DFT results

CH3NC(CH)O adsorbed on Ru(10-11) / rev-vdW-DF2 / shortest bond from adsorbate C to surface Ru: 2.07 Å / shortest bond from adsorbate N to surface Ru: 2.11 Å / longest C-H bond length within the adsorbate: 1.11 Å / C-C bond length within the adsorbate: 1.47 Å / C-O bond length within the adsorbate: 1.22 Å / longest C-N bond length within the adsorbate: 1.48 Å